cobalt disilicide, type A step (close-packed edge, {100}-type riser) between (111) terraces, fluorite structure, unreconstructed, terrace ending in a whole Si-Co-Si layer, one layer high, from the vicinal (112) surface with terraces 8.7 Å wide, second lowest-energy edge termination in PBEsol at midway chemical potentials, whose least coordinated atom is Si with 5 neighbours, stoichiometric, for the Co atom with 5 neighbours within 2.76 Å / DFT-PBEsol / outward displacement from the bulk position normal to the vicinal surface: -0.01 Å / average bond length change relative to bulk: -1.5 % / centre of the occupied d band (ε_d − E_F): -1.78 eV
nickel monoaluminide [Pm-3m, cubic], surface step with line direction [001] on the (110) plane, stepped (210) surface, 6.1 Å terraces separated by unreconstructed monolayer-high steps, edge termination favored by PBEsol at the middle of the chemical potential range, least coordinated site Al with 8 neighbors, 0.5 Al atoms per period above the bulk-plus-terrace count, evaluated for the Al atom having 11 neighbors in a 2.98 Å radius / DFT-PBEsol / outward displacement from the bulk position normal to the vicinal surface: 0.10 Å / average bond length change relative to bulk: 0.7 %
copper [Fm-3m, cubic], (311) surface plane, 16.2 Å thick slab, relaxed (1×1) surface, cleaved between atomic layers 1.08 Å apart, Cu atom 2.05 Å below the topmost atom / DFT-r2SCAN / outward relaxation relative to the bulk-terminated position: -0.01 Å / in-plane shift Δr_∥ from the bulk lattice site: 0.02 Å / q_Bader: 0.02 e / closest Cu–Cu separation: 2.441 Å